{"formula": "cubic perovskite YAlO3", "sg": "Pm-3m", "xc": "DFT (PBEsol)", "lowest optical phonon at the zone centre (negative if imaginary) [cm⁻¹]": -83.92}
{"formula": "ScCuAl2", "sg": "P4/mmm", "xc": "OFR2", "volume [Å³ per atom]": 15.9}
{"formula": "InGaAs₂ (indium gallium arsenide)", "sg": "No. 156", "experiment": "Ga0.5In0.5As (alloy, F-43m): band gap = 0.75 eV", "xc": "hybrid DFT (HSE06)", "theoretical smallest direct gap [eV]": 0.369}
{"formula": "orthorhombic PtSi", "sg": "Pnma", "case": "-1.5% biaxial strain in the (100) plane", "xc": "DFT (r2SCAN)", "density of states within about 0.2 eV of the Fermi level [states/eV per atom]": 0.230, "energy relative to the unstrained cell [meV/atom]": 7.140, "mean in-plane stress, positive in tension [GPa]": -4.951}